Computed values

crystal, symmetry, method, remark, mixing energy relative to CsAu and RbAu in the Pm-3m structure [meV/atom]
CsRbAu2, P4/mmm, DFT-PBE, doubtful: it includes the strain energy of another functional's geometry, 5.122